Computed values

| Formula | Symmetry | Functional | ΔEf [eV per atom] |
|---|---|---|---|
| trigonal Hf2 N3 Na1 | P-3m1 | r²SCAN | -1.76 |
| BaSrBi2B2S8 | Cm | PET-MAD-S 1.6 (machine-learned potential) | -1.12 |